{"compound": "orthorhombic CsLuTi2O6", "space_group": "Amm2", "system": "at 4.5 GPa", "method": "DFT-PBEsol", "hole eff. mass (directional harmonic avg.) [mₑ]": 1.342}
{"compound": "NaSb2NbO6", "space_group": "P4mm", "system": "at 2 GPa", "method": "PBE+D3(BJ)", "hole eff. mass (directional harmonic avg.) [mₑ]": 1.049}
{"compound": "tetragonal Ga4NPAs2", "space_group": "I-4", "system": "-1% biaxial strain in the (001) plane", "method": "DFT-PBEsol", "hole eff. mass (directional harmonic avg.) [mₑ]": 0.145, "strain energy per atom [meV per atom]": 1.682, "⟨σ_∥⟩ (tension positive) [GPa]": -1.456}
{"compound": "trigonal HfGeTiO6", "space_group": "P3m1", "method": "DFT-PBEsol", "hole eff. mass (directional harmonic avg.) [mₑ]": 0.907}
{"compound": "orthorhombic Li2PbHfSe4", "space_group": "Pmm2", "system": "at 1 GPa", "method": "GLLB-SC", "remark": "doubtful", "hole eff. mass (directional harmonic avg.) [mₑ]": 0.696}
{"compound": "tetragonal ordered Zr0.5Ti0.5O2", "space_group": "P-4m2", "method": "DFT-PBEsol", "remark": "doubtful", "hole eff. mass (directional harmonic avg.) [mₑ]": 1.514}
{"compound": "triclinic WO3", "space_group": "P1", "system": "-1.5% biaxial strain in the (001) plane", "method": "DFT-PBE", "remark": "doubtful", "hole eff. mass (directional harmonic avg.) [mₑ]": 2.772}
{"compound": "MgCd3Se4", "space_group": "Amm2", "system": "+3% uniaxial strain along [100], other dimensions held", "method": "revPBE", "hole eff. mass (directional harmonic avg.) [mₑ]": 0.269, "strain energy per atom [meV per atom]": 5.207, "σ (uniaxial, tension positive) [GPa]": 1.875}